| compound | symmetry | functional | γ (r2SCAN) [mJ/(mol K²)] |
|---|---|---|---|
| hexagonal Cu$_{3}$Sn | P6$_{3}$/mmc | r²SCAN with the coupling to phonons | 3.08 |